β-Y2Si2O7; PBEsol; ε∞ (isotropic average): 3.278; orientationally averaged refractive index in the long-wavelength limit: 1.810 [lab value: Y2Si2O7 (phase not stated): refractive index 1.744 (at 589 nm, greatest principal value)]
CaMgF4 (space group P4/mmm); PBEsol; ε∞ (isotropic average): 2.267; orientationally averaged refractive index in the long-wavelength limit: 1.506; Δn (ne − no): 0.008